Computed values

Formula  Symmetry  Case  Functional  Remark  Result
monoclinic HfO2  P21/c  Rh on Hf's site, net spin 0 μB at charge -1 and 1 μB at charge -2  HSE06 hybrid DFT  the carrier changes its orbital on the way; the host also self-traps holes; such barriers missed their lab check, and real ones can be far lower  E_b,p (classical, CC diagram, q = -2 before capture) 1.85 eV; nonradiative hole capture barrier in the Marcus approximation, charge state -2 before capture 1.44 eV
beta-Si3N4  P63/m  As on N's site, on the N site with 3 Si neighbours at a mean 1.73 Å, net spin 1 μB at charge +1 and 0 μB at charge 0, in a metastable form at charge 0  r2SCAN meta-GGA  one charge is never the lowest (negative U); such barriers missed their lab check, and real ones can be far lower  classical electron capture barrier at charge +1 from the configuration coordinate diagram 1.83 eV; Marcus barrier for conduction-band electron capture by the +1 charge state 2.01 eV; E_b,p (classical, CC diagram, q = 0 before capture) 0.46 eV; nonradiative hole capture barrier in the Marcus approximation, charge state 0 before capture 0.35 eV